DFT results

Formula	Symmetry	System	Method	Result
ZnHg3S4	I-42m, tetragonal	temperature: 600, bands: hse06, carriers: electrons, doping: 19	AMSET without the carriers' screening of phonons (r²SCAN's bands fitted to HSE06's, with spin-orbit coupling)	mobility of electrons at 600 K by AMSET 143 cm²/(V s); mobility of electrons at 600 K by AMSET along the second-best axis 143 cm²/(V s); share of polar phonons in the pure crystal's scattering of electrons at 600 K 97 %; rate at which polar phonons scatter electrons in the pure crystal at 600 K 98.0 per ps; mobility with 10¹⁹ electrons per cm³ at 600 K by AMSET 113 cm²/(V s); conductivity with 10¹⁹ electrons per cm³ at 600 K by AMSET 181 S/cm
SnGeS2	Cmcm, orthorhombic	-	AMSET without the carriers' screening of phonons (r²SCAN's bands fitted to HSE06's, with spin-orbit coupling)	mobility of electrons at 600 K by AMSET 23 cm²/(V s); peak power factor with electrons at 600 K by AMSET 11.7 μW/(cm K²); Seebeck coefficient with 10¹⁹ electrons per cm³ at 600 K by AMSET -355 μV/K; peak figure of merit with electrons at 600 K for an assumed lattice 0.46; mobility of electrons at 600 K by AMSET along the second-best axis 30 cm²/(V s); rate at which polar phonons scatter electrons in the pure crystal at 600 K 234.2 per ps
AgCuAsP3	P2_1/c, monoclinic	temperature: 600, bands: hse06, carriers: electrons, doping: 19	AMSET without the carriers' screening of phonons (r²SCAN's bands fitted to HSE06's, with spin-orbit coupling)	mobility of electrons at 600 K by AMSET 431 cm²/(V s); mobility of electrons at 600 K by AMSET along the second-best axis 474 cm²/(V s); share of polar phonons in the pure crystal's scattering of electrons at 600 K 88 %; rate at which polar phonons scatter electrons in the pure crystal at 600 K 9.0 per ps; mobility with 10¹⁹ electrons per cm³ at 600 K by AMSET 226 cm²/(V s); conductivity with 10¹⁹ electrons per cm³ at 600 K by AMSET 363 S/cm
Se8S	P2/c, monoclinic	temperature: 600, bands: hse06, carriers: electrons, doping: 19	AMSET without the carriers' screening of phonons (r²SCAN's bands fitted to HSE06's, with spin-orbit coupling)	mobility of electrons at 600 K by AMSET 74 cm²/(V s); mobility of electrons at 600 K by AMSET along the second-best axis 38 cm²/(V s); share of polar phonons in the pure crystal's scattering of electrons at 600 K 56 %; rate at which polar phonons scatter electrons in the pure crystal at 600 K 25.9 per ps; mobility with 10¹⁹ electrons per cm³ at 600 K by AMSET 43 cm²/(V s); conductivity with 10¹⁹ electrons per cm³ at 600 K by AMSET 70 S/cm
GaZnON	Pmc2_1, orthorhombic	-	AMSET without the carriers' screening of phonons (r²SCAN's bands fitted to HSE06's, with spin-orbit coupling)	mobility of electrons at 600 K by AMSET 85 cm²/(V s); peak power factor with electrons at 600 K by AMSET 2.9 μW/(cm K²); Seebeck coefficient with 10¹⁹ electrons per cm³ at 600 K by AMSET -175 μV/K; peak figure of merit with electrons at 600 K for an assumed lattice 0.15; mobility of electrons at 600 K by AMSET along the second-best axis 86 cm²/(V s); rate at which polar phonons scatter electrons in the pure crystal at 600 K 87.0 per ps
Li2HgGeTe4	I-42m	temperature: 600, bands: hse06, carriers: electrons, doping: 19	AMSET without the carriers' screening of phonons (r²SCAN's bands fitted to HSE06's, with spin-orbit coupling)	mobility of electrons at 600 K by AMSET 78 cm²/(V s); mobility of electrons at 600 K by AMSET along the second-best axis 84 cm²/(V s); share of polar phonons in the pure crystal's scattering of electrons at 600 K 94 %; rate at which polar phonons scatter electrons in the pure crystal at 600 K 100.3 per ps; mobility with 10¹⁹ electrons per cm³ at 600 K by AMSET 68 cm²/(V s); conductivity with 10¹⁹ electrons per cm³ at 600 K by AMSET 108 S/cm
LuSc5Au6Sb8	I-4	temperature: 600, bands: hse06, carriers: electrons, doping: 19	AMSET without the carriers' screening of phonons (r²SCAN's bands fitted to HSE06's, with spin-orbit coupling)	mobility of electrons at 600 K by AMSET 139 cm²/(V s); mobility of electrons at 600 K by AMSET along the second-best axis 140 cm²/(V s); share of polar phonons in the pure crystal's scattering of electrons at 600 K 89 %; rate at which polar phonons scatter electrons in the pure crystal at 600 K 29.3 per ps; mobility with 10¹⁹ electrons per cm³ at 600 K by AMSET 122 cm²/(V s); conductivity with 10¹⁹ electrons per cm³ at 600 K by AMSET 196 S/cm
AuBa2P	I4_1/amd, tetragonal	-	AMSET without the carriers' screening of phonons (r²SCAN's bands fitted to HSE06's, with spin-orbit coupling)	mobility of electrons at 600 K by AMSET 5 cm²/(V s); peak power factor with electrons at 600 K by AMSET 13.9 μW/(cm K²); Seebeck coefficient with 10¹⁹ electrons per cm³ at 600 K by AMSET -516 μV/K; peak figure of merit with electrons at 600 K for an assumed lattice 0.57; mobility of electrons at 600 K by AMSET along the second-best axis 6 cm²/(V s); rate at which polar phonons scatter electrons in the pure crystal at 600 K 252.3 per ps
Au3AsS3	R3c, rhombohedral	temperature: 600, carriers: electrons, doping: 19	AMSET, without screening, in r²SCAN with spin-orbit coupling	mobility of electrons at 600 K by AMSET 101 cm²/(V s); Seebeck coefficient with 10¹⁹ electrons per cm³ at 600 K by AMSET -440 μV/K; peak power factor with electrons at 600 K by AMSET 50.5 μW/(cm K²)
NiSrO3	C2/m, monoclinic	temperature: 600, bands: hse06, carriers: electrons, doping: 19	AMSET without the carriers' screening of phonons (r²SCAN's bands fitted to HSE06's, with spin-orbit coupling)	mobility of electrons at 600 K by AMSET 2 cm²/(V s); mobility of electrons at 600 K by AMSET along the second-best axis 2 cm²/(V s); share of polar phonons in the pure crystal's scattering of electrons at 600 K 99 %; rate at which polar phonons scatter electrons in the pure crystal at 600 K 334.9 per ps; mobility with 10¹⁹ electrons per cm³ at 600 K by AMSET 2 cm²/(V s); conductivity with 10¹⁹ electrons per cm³ at 600 K by AMSET 3 S/cm